Calculated properties

the reaction SiCl4* → SiCl3* + Cl* on Si-terminated tetragonal MoSi2(112) precovered with 1.8 C6H6 per nm², 1.65 nm² cell by optB88-vdW//rev-vdW-DF2 (remark: the same calculation in rev-vdW-DF2 missed its lab check on clean surfaces' barriers) → Ea from the adsorbed reactant 0.66 eV, TS energy vs. gas-phase reactant -0.06 eV
gas-phase protolysis Pt(CH3)3Cp + HI → Pt(CH3)2CpI + CH4 by transition-state theory with Eckart tunneling on r2SCAN-D4//ωB97X-D3(BJ) (remark: the same calculation in ωB97M-V missed its lab check on rates) → decadic logarithm of the reaction rate constant in cm³ per molecule per second at 100 °C in the high-pressure limit -25.5, decadic logarithm of the reaction rate constant in cm³ per molecule per second at 200 °C in the high-pressure limit -23.1, decadic logarithm of the reaction rate constant in cm³ per molecule per second at 300 °C in the high-pressure limit -21.5, decadic logarithm of the reaction rate constant in cm³ per molecule per second at 400 °C in the high-pressure limit -20.4
InGaZnO4 (R3m) with Ge on 4% of the In sites (4.9×10²⁰ cm⁻³), crystal with Ga and Zn in separate layers, periodic array of neutral dopants, at the undoped r2SCAN lattice, no spin-orbit coupling by r2SCAN meta-GGA (remark: not checked against measurements) → doping-induced valence band edge shift (aligned at the host cores) 0.000 eV, Bloch character retained by the valence band edge 99 %, Ge character at the top of the valence band 0.0 %, CBM shift upon doping, with host-core alignment -0.067 eV, spectral weight PKm(k) of the conduction band edge state 98 %, Ge character at the bottom of the conduction band 1.5 %
Re (space group P6_3/mmc, No. 194), free-standing [0001] nanowire (d = 0.74 nm), 13 atoms per repeat, 300 K, current along the wire by r2SCAN meta-GGA (remark: not checked against measurements; magnetic here, unlike the bulk, perhaps spuriously) → ballistic Landauer conductance 4.73 G₀, ballistic conductance per unit cross-sectional area 0.856 ×10¹⁵ S/m², (G_bal/A)/(G_bal/A)_bulk 0.566, ratio of electrical conductivity to that of the bulk for a common constant relaxation time 0.335, majority-spin fraction of the ballistic conductance 81 %
GaAs, Nb substituting for Ga, in its lowest form at each charge by HSE06 hybrid DFT → lowest eigenvalue of the elastic dipole tensor in charge state +1, with the Fermi level at the VBM (positive for lattice expansion) 3.5 eV, middle principal elastic dipole moment at charge +1, Fermi level at VBM (sign convention: positive expands the crystal) 3.5 eV, largest eigenvalue of the defect force-dipole tensor at charge +1, with the Fermi level at the valence band edge (positive when the defect expands the lattice) 5.1 eV
monoclinic HfO2 (space group P2_1/c, No. 14), Sc substituting for Hf next to a missing O atom, in its lowest form at each charge by DD-r2SCAN (remark: not checked against measurements) → defect relaxation volume in charge state +1 at EF = E_VBM -1.1 Å3, relaxation volume in charge state +1 with the Fermi level at the conduction band minimum 0.2 Å3, dΔE_f/dε for (001) in-plane biaxial strain (positive in tension), q = +1, εF = 0 at the VBM 28 meV/%, linear coefficient of E_f(ε) for uniaxial stress in the [100] direction, ε > 0 in tension, charge state +1, εF at the VBM 20 meV/%
Zn and Ge co-doped wurtzite AlN (16.7% and 16.7% of cation sites, respectively), stress-free, one quasi-random Al32Zn8Ge8N48 cell, uniform polarization reversal through the layered hexagonal structure by DFT (PBEsol) (remark: not checked against measurements) → polarization switching barrier 299.0 meV per formula unit, total energy change on polarization reversal with the dopant configuration frozen -2.8 meV per formula unit, switched charge density along c divided by two (Ps) 135.3 μC/cm2
Al2O3 on In0.5Ga0.5As(001) with As termination, Ga atom (bonded to 1 O at 1.82 Å and 3 As at 2.50 to 2.61 Å; bonded to the added O; 2.5 Å into the In0.5Ga0.5As from the interface) at an As dangling bond (backed by one As, one Ga and one In) with O in place of the As (charge -2; 1.6 Å into the In0.5Ga0.5As from the interface) in a stack by HSE06 hybrid DFT (remark: one small model of the interface; the alloy is an ordered stand-in; includes a wider rearrangement of the stack) → ground-state IAO charge of Ga 0.43 e
AlGa3P4 (space group P-43m, No. 215), Cr substituting for Ga, an ordered alloy by HSE06 hybrid DFT (remark: this method missed its lab check) → highest thermodynamically stable charge state 1 e
a shorted capacitor of polar (Pca21) Hf0.5Zr0.5O2 (001) between Nb-ended NbN(111) electrodes, 8 cation planes thick, ordered alloy, rock-salt NbN strained to fit the film, abrupt single-domain model, polarization counted from cubic fluorite, polarized from bottom to top, with one O moved from the film's outermost layer into the electrode at the bottom interface, one per 79 Å², neutral cell by LDA on r2SCAN+rVV10 geometries (remark: the same calculation in r2SCAN+rVV10 missed its lab check; an electrode reconstructed; the defect may be spread over several sites) → energy change on moving that oxygen atom into the electrode 0.53 eV
amorphous HfO2 on monolayer MoS2, Mo atom (bonded to 5 S at 2.36 to 2.38 Å; 2.4 Å from the defect's centre; 3.0 Å into the monolayer MoS2 from the other interface) at an S vacancy (charge +1; spin moment 1 μB; 1.5 Å into the monolayer MoS2 from the interface) in a stack by HSE06 on HSE06+D3(BJ) geometries (remark: one small model of the interface) → ground-state IAO charge of Mo 0.40 e
clean (110) surface of molybdenum, C atom (in C10H9Ni; bonded to H and 2 C, and to Mo of the surface; one of 3 alike) of reacted NiCp2 (split into C10H9Ni (on Mo) and H (on Mo)), coverage 0.89 per nm² by r2SCAN ΔSCF on r2SCAN+rVV10 geometries (remark: not checked against measurements; other products may be lower) → EB(C 1s) + Φ(adsorbate-free surface) − EB(C 1s of C bonded to 4 H in gas-phase CH4) -2.37 eV, initial-state C 1s binding energy shift (vs. C bound to 4 H in gaseous CH4, work function of the adsorbate-free surface added) 2.03 eV, final-state (FS) term of the C 1s CLS (ref. C bound to 4 H in CH4 gas, adsorbate-free surface WF added) -4.40 eV
β-Si3N4(0001) (6.0 NH2/nm², 6.0 NH/nm²) after uptake of 1.3 HF/nm², reaction HF(g) → HF(surface, split or whole), 1.50 nm² cell by rev-vdW-DF2//r2SCAN+rVV10 (remark: not checked against measurements) → integral reaction energy at this coverage, averaged from zero coverage -1.26 eV
(001) surface of CuCl2, reaction Cu(CNCH3)* + 2 Cl* → Cu vacancy + CuCl2(CNCH3)(g) at a top Cu atom (originally bonded to 4 Cl), 1.67 nm² cell by HSE06-D3(BJ)//r2SCAN+rVV10 (remark: not checked against measurements; a lower magnetic state may exist; a structure isn't fully relaxed; another spin state is close in energy; includes a change of distant moments; its electronic state is in doubt) → E_des(etch product) 2.20 eV
Ru (space group P6_3/mmc, No. 194), solute Os atoms by PBEsol on r2SCAN geometries (remark: the same calculation in r2SCAN missed its lab check on differences between solutes) → equilibrium activation enthalpy of vacancy-assisted diffusion, with its most stable site as the zero of energy 5.78 eV
single aluminum adatom supported on monolayer SnS2 in the 1T phase by rev-vdW-DF2 (remark: the same calculation in r2SCAN+rVV10 missed its lab check on metal adatoms) → adsorption energy relative to the free atom (negative = bound) -3.841 eV
Ge(111), with one Cl on each top Ge atom, after adsorbing 3.2 Cl per nm², 1.25 nm² cell by r2SCAN+rVV10 (remark: a rebuilt layer, which a real surface needn't reach) → mean Bader charge of lifted surface Ge bonded to 1 Cl from the added atoms, before modification -0.01 e, mean Bader charge after the modification, lifted surface Ge bonded to 1 Cl of the added atoms 0.61 e, mean length before the modification step of the back bonds to germanium that remain intact, at a lifted surface germanium atom bonded to 1 of the added chlorine atoms 2.436 Å, mean Ge–Ge back-bond length after modification (intact bonds, lifted surface Ge bound to 1 added Cl) 2.501 Å
diffusion of the pair of substitutional C and a vacancy on N sites along the Σ3 (111)[1-10] symmetric tilt grain boundary in rock-salt TiN by DFT (PBEsol) (remark: not checked against measurements) → ΔE_seg (reference: same defect in bulk TiN, negative = segregation favored) -0.12 eV
titanium at the coincidence interface joining Rh(111) to a graphene bilayer, one solute atom per 0.81 nm², matched at 13:16 surface cells, rotated by 13.9°, graphene strained by -1.6% and -1.6% by r2SCAN+rVV10 (remark: not checked against measurements; an idealized interface, with no sites tried inside the graphene; the host has moments that may be an artifact) → E_seg^FS, solute from a bulk substitutional site in Rh to the Rh fracture surface (negative = binding) -0.45 eV
interstitial O near the interface of amorphous HfO2 on amorphous InGaZnO4, 6.1 Å into the amorphous InGaZnO4 from interface 1, bonded to 1 In + 1 O + 1 Zn at charge 0, bonded to 3 Ga + 1 In at charge -2 by r2SCAN meta-GGA (remark: one site in one model; a metastable level in HSE06; the glass itself may hold the carrier; the same calculation in HSE06 missed its lab check) → thermodynamic transition level ε(-1/-2) relative to the valence band maximum of amorphous InGaZnO4 0.26 eV
the aqueous cleavage of the Sn-O bond of Sn(CH3)(OH)2-OSn(OH)2CH3 (a cluster model of a tin-oxo resist) by water, 3 further explicit waters, in pure water, hydrolysis by r2SCAN-D4/SMD//B3LYP-D4 (remark: this method missed its lab check; the metal has fewer neighbors than in many solids, so may react far more easily than its film; the metal may hold too few waters; ωB97M-V's barriers on metals are below measured ones; forms with a further bridge, which can be much lower, were left out) → Δ‡G at 25 °C (greatest increase from the reactants or any preceding local minimum) 17.3 kJ mol⁻¹, log10(k_Eyring/s⁻¹) per bond at 25 °C in pure water 9.8
interstitial C at the Σ27 35.4° asymmetric GB (1 -4 1)/(-11 -4 5) in fcc Ir, site ranked 1 of 148 from the most stable by a learned potential, 1.06 solute atoms per nm² by RPBE (remark: not checked against measurements) → segregation energy relative to the most stable bulk Ir site (negative = bound) -2.21 eV
gaseous NiH(dmamp), name: (1-dimethylamino-2-methyl-2-propoxo)hydridonickel by G0W0@ωB97X-D3(BJ)//ωB97X-D3(BJ) (remark: not checked against measurements) → negative of the energy of occupied level 37 relative to vacuum, counted from the highest, degenerate levels grouped 20.6 eV, negative of the energy of occupied level 38 relative to vacuum, counted from the highest, degenerate levels grouped 22.3 eV, negative of the energy of occupied level 39 relative to vacuum, counted from the highest, degenerate levels grouped 23.0 eV, negative of the energy of occupied level 40 relative to vacuum, counted from the highest, degenerate levels grouped 23.7 eV, negative of the energy of occupied level 41 relative to vacuum, counted from the highest, degenerate levels grouped 24.5 eV, negative of the energy of occupied level 42 relative to vacuum, counted from the highest, degenerate levels grouped 29.0 eV
SiH3N(CH3)2* → N(CH3)2* + SiH3* step on Si-terminated tetragonal-phase WSi2(112) at an W pre-coverage of 18.5 nm⁻², 1.24 nm² cell by rev-vdW-DF2 (remark: this method missed its lab check on clean surfaces' barriers; the barrier may be too high, as the path starts above the reactants' lowest state; the layer is metastable; it binds differently on the clean surface; further bonds break past the saddle) → ΔΔE_TS (covered − clean, each vs. gas phase) -2.28 eV